DFT results

[r2SCAN] orthorhombic MgLa₂Si₃ (space group Fmmm): CIELAB lightness L* = 72, a* (CIELAB colour) = 1, b* value = -1, C* = 1
[r2SCAN] orthorhombic SnAgZrMg (space group Pmmm): CIELAB lightness L* = 74, a* (CIELAB colour) = -1, b* value = 1, C* = 1
[r2SCAN] CaCu9Al4 (space group I4/mcm): CIELAB lightness L* = 83, a* (CIELAB colour) = 3, b* value = 7, C* = 7
[r2SCAN] trigonal Eu₂O₂S (space group P-3m1): CIELAB lightness L* = 38, a* (CIELAB colour) = 9, b* value = -7, C* = 11
[r2SCAN] YRuSi2 (space group Pnma): CIELAB lightness L* = 74, a* (CIELAB colour) = 1, b* value = 6, C* = 6
[r2SCAN] tetragonal PdCu₂SiS₄ (space group I-42m): CIELAB lightness L* = 38, a* (CIELAB colour) = -6, b* value = -12, C* = 13
[r2SCAN] orthorhombic Al₂Ag₁₀Sr (space group Fmmm): CIELAB lightness L* = 91, a* (CIELAB colour) = 0.00, b* value = 3, C* = 3
[r2SCAN] cubic Zn₇Ag (space group Fm-3m): CIELAB lightness L* = 96, a* (CIELAB colour) = 0.00, b* value = 2, C* = 2
[r2SCAN+rVV10] tetragonal Bi₂ZnBa (space group P4/nmm): CIELAB lightness L* = 70, a* (CIELAB colour) = -1, b* value = -12, C* = 12
[r2SCAN] Pt4Cu3Al2 (space group P-3m1): CIELAB lightness L* = 81, a* (CIELAB colour) = 2, b* value = 7, C* = 7
[r2SCAN] Mg2Ni3P (space group R-3m): CIELAB lightness L* = 80, a* (CIELAB colour) = 1, b* value = 9, C* = 9
[r2SCAN] hexagonal Ga₃RhSr (space group P6₃/mmc): CIELAB lightness L* = 76, a* (CIELAB colour) = 9, b* value = 3, C* = 10
[r2SCAN] tetragonal In₄ZnAg₁₅ (space group P4/mmm): CIELAB lightness L* = 93, a* (CIELAB colour) = -3, b* value = 9, C* = 10
[r2SCAN] MgZnAl (space group P-62m): CIELAB lightness L* = 88, a* (CIELAB colour) = 4, b* value = -6, C* = 7
[r2SCAN] orthorhombic CuYb₂Ge₆ (space group Amm2): CIELAB lightness L* = 82, a* (CIELAB colour) = 2, b* value = 2, C* = 3
[r2SCAN+rVV10] Ba2AuSe (space group Cmcm): CIELAB lightness L* = 49, a* (CIELAB colour) = 0.00, b* value = -11, C* = 11
[r2SCAN] Nb4Rh5In (space group P4/mmm): CIELAB lightness L* = 83, a* (CIELAB colour) = -1, b* value = 4, C* = 4
[r2SCAN] Nb2InC (space group R3m): CIELAB lightness L* = 74, a* (CIELAB colour) = 2, b* value = -1, C* = 3
[r2SCAN] Ta3Mo (space group Cmmm): CIELAB lightness L* = 75, a* (CIELAB colour) = 3, b* value = 0.00, C* = 3
[r2SCAN] hexagonal CoHf₆Si₂ (space group P-62m): CIELAB lightness L* = 77, a* (CIELAB colour) = 2, b* value = 2, C* = 2
[r2SCAN] trigonal Ti₆Sb₂N (space group P-3m1): CIELAB lightness L* = 76, a* (CIELAB colour) = 3, b* value = 6, C* = 7
[r2SCAN] monoclinic GaAgCa₂N (space group P2₁/m): CIELAB lightness L* = 77, a* (CIELAB colour) = 0.00, b* value = 4, C* = 4
[r2SCAN] hexagonal AlCoU (space group P-62m): CIELAB lightness L* = 80, a* (CIELAB colour) = 1, b* value = 2, C* = 2
[r2SCAN] tetragonal Al₁₇Au₃La₅ (space group I4mm): CIELAB lightness L* = 81, a* (CIELAB colour) = 2, b* value = 0.00, C* = 2